Computed values

Compound & Space group & System & Method & Peak p-type ZT at room temperature with the calculated lattice thermal conductivity \\
\hline
CuZn2GaTe4 & I-42m & - & derived from AMSET without the carriers' screening of phonons (r2SCAN's bands fitted to HSE06's, with spin-orbit coupling), and from the phonons' Boltzmann equation (r2SCAN+rVV10) & 0.026 \\
stannite-type CdCu2SiTe4 & - & - & derived from AMSET without the carriers' screening of phonons (r2SCAN's bands fitted to HSE06's, with spin-orbit coupling), and from the phonons' Boltzmann equation (r2SCAN+rVV10) & 0.08 \\
Cu2CdSiTe2Se2 & C2 & temperature: 300, bands: hse06, carriers: holes, doping: 19 & derived from AMSET without the carriers' screening of phonons (r2SCAN's bands fitted to HSE06's, with spin-orbit coupling), and from the phonons' Boltzmann equation (r2SCAN) & 0.057 \\
CuAu-I ordered GaInAs2 & - & - & derived from AMSET without the carriers' screening of phonons (r2SCAN's bands fitted to HSE06's, with spin-orbit coupling), and from the phonons' Boltzmann equation (r2SCAN+rVV10) & 0.023 \\
beta-gallium(II) selenide & P6_3/mmc & - & derived from AMSET without the carriers' screening of phonons (r2SCAN's bands fitted to HSE06's, with spin-orbit coupling), and from the phonons' Boltzmann equation (r2SCAN+rVV10) & 0.0082 \\
Ti5Pb5O14 & P1 & - & derived from AMSET without the carriers' screening of phonons (r2SCAN's bands fitted to HSE06's, with spin-orbit coupling), and from the phonons' Boltzmann equation (r2SCAN+U) & 0.0267 \\
In2SrN2 & R-3m & - & derived from AMSET without the carriers' screening of phonons (r2SCAN's bands fitted to HSE06's, with spin-orbit coupling), and from the phonons' Boltzmann equation (r2SCAN) & 0.0183 \\
CdGaSbS & R3m & - & derived from AMSET without the carriers' screening of phonons (r2SCAN's bands fitted to HSE06's, with spin-orbit coupling), and from the phonons' Boltzmann equation (r2SCAN+rVV10) & 0.0175 \\